DFT results

## amorphous mixed oxide of indium, gallium and zinc in the atomic proportions 2:1:3, O atom (bonded to 2 In and 2 Zn; 4.00 Å from the defect) at an O vacancy holding one H (charge -1; as H on metal; the missing O was bonded to 2 In, 1 Ga and 1 Zn; nearest metals In at 1.8 Å, In at 2.2 Å, Ga at 2.4 Å, Zn at 2.8 Å and Zn at 3.4 Å)
r2SCAN meta-GGA results
remark: not checked against measurements; a learned potential made the glass; it may ionize in a larger cell; metals trap two of the electrons, and in HSE06 such forms are almost never as stable as charge +1; includes a lasting rearrangement of the glass; without the cell's charged background, about 0.2 eV higher per unit of positive charge; with the core hole its sign may differ
ΔE_B(O 1s, initial state) with respect to the pristine-film O average: 0.20 eV
initial-state O 1s core-level binding energy shift relative to the same atom in the defect-free structure: -0.11 eV

## a-Ga-Zn-O (cation ratio Ga:Zn = 5:1), O atom (of those within 4 Å) whose 1s level changes most at an O vacancy (charge 0)
r2SCAN with half a core hole results
remark: such values missed their lab check; a learned potential made the glass; some sites include a lasting rearrangement of the glass
highest value over 32 sites of the oxygen K-edge X-ray absorption onset shift, referenced to the same atom without the defect: 0.09 eV
standard deviation (1σ) of the O K-edge absorption onset shift over 32 sites: 0.34 eV
per-atom defect-induced shift of the O K-edge onset, averaged over the 3 O sites coordinated by 2 Ga: -1.09 eV
O K-edge XANES onset energy shift with respect to the same atom in the defect-free host, averaged over the 14 sites where the absorber is bonded to 2 Ga and 1 Zn: -0.46 eV
per-atom defect-induced shift of the O K-edge onset, averaged over the 7 O sites coordinated by 3 Ga: -0.43 eV
O K-edge XANES onset energy shift with respect to the same atom in the defect-free host, averaged over the 3 sites where the absorber is bonded to 3 Ga and 1 Zn: -0.35 eV